With r2SCAN, we obtain for trigonal FeMnNi₂ [P3m1] (on the lattice of FePtNi2) a calculated band-gap energy of 0.00 eV.
With WC, we obtain for Na3As-type sodium antimonide a calculated band-gap energy of 0.43 eV. Measurements on it find a band gap of 1.1 eV (hexagonal, n-type photocathode).
Calculations on trigonal AlBN₂ [P3m1] with LDA yield a calculated band-gap energy of 3.94 eV.
With r²SCAN+rVV10, we obtain for Ni2AlAs [Pmc21] (+3% biaxial strain in the (100) plane, other dimensions held) a calculated band-gap energy of 0.00 eV.
With PBEsol, we obtain for cubic GeSiO₄ [F4̄3m] a calculated band-gap energy of 4.08 eV.
With HSE03, we obtain for hexagonal barium hydride chloride (BaHCl) [P6₃/mmc] a calculated band-gap energy of 3.96 eV.
With GFN1-xTB (tight binding), we obtain for GeSi4 [R-3m] (+1.5% uniaxial strain along [1-100], other dimensions held) a calculated band-gap energy of 0.48 eV. When Si0.8Ge0.2 (alloy, amorphous) is measured, the optical gap is 1.62 eV (film, hydrogenated (a-Si1-xGex:H), glow discharge).
With PBE, we obtain for hexagonal Ru₅Pt [P6̄m2] (+1.5% biaxial strain in the (0001) plane, other dimensions held) a calculated band-gap energy of 0.00 eV.